Calculated properties

When CrMnSe2 [P-3m1] is calculated with DFT-LDA (remark: not the ground state; doubtful: the cell isn't fully relaxed), the density of states within about 0.2 eV of the Fermi energy is 2.125 states/eV per atom, the mean Fermi velocity ⟨vF⟩ is 1.359 10⁵ m/s and the largest single-site spin moment (m_max) is 0.000 Bohr magnetons.
When PtSi [P63mc, #186] is calculated with DFT (PBEsol), the density of states within about 0.2 eV of the Fermi energy is 0.318 states/eV per atom, the G_VRH is 5.64 GPa, the VRH-averaged elastic modulus E is 16.63 GPa and the ΔE relative to Pnma is 377.1 meV/atom.